Computed values

## rhombohedral Al9Co2Ni4 [R3]
PBEsol results
cell volume per atom: 13.4 Å³ per atom

## orthorhombic tantalum pentoxide (Ta2O5) [Pmmn], antimony-on-tantalum substitution (SbTa), Sb doping level: 25%
r2SCAN+rVV10 results
calculated widest band gap in the vicinity of the Fermi level: 2.099 eV
calculated E_gap (HOMO-LUMO): 2.099 eV
lab value: undoped Ta2O5 (phase not stated): band gap = 4.0 eV

## orthorhombic zinc orthostannate (Zn2SnO4) [Cmmm], (110) facet, d_slab = 9.6 Å
GW (G₀W₀@r2SCAN) results
calculated E_g^dir: 3.890 eV

## TaMnIrRh [I-4m2], Cr substituting for Mn, 1 in 8
PBEsol+DMFT results
largest paramagnetic-state d-shell local moment at long times: 3.068 μ_B
largest instantaneous d-electron local moment: 3.356 μ_B

## tetragonal ordered Hf0.5Zr0.5Si(110) [P4/mmm], d_slab = 5.3 Å
r²SCAN results
remark: doubtful
mean density of states in a window of roughly ±0.2 eV centred on E_F: 0.353 states/eV per atom

## TiTa2Se4 [C2/m], (010) surface, 8.5 Å film
BEEF-vdW results
WF: 4.53 eV

## ZrFeCo4 [F-43m]
HSE12s results
mean density of states in a window of roughly ±0.4 eV centred on E_F: 0.444 states/eV per atom
spin polarization near the Fermi level: -16.80 %
maximum spin magnetic moment on a single atom: 3.503 μ_B

## fluorite-type AuIn2, silver-on-indium substitution (AgIn), 1 out of 16
PBEsol results
mean density of states in a window of roughly ±0.4 eV centred on E_F: 0.341 states/eV per atom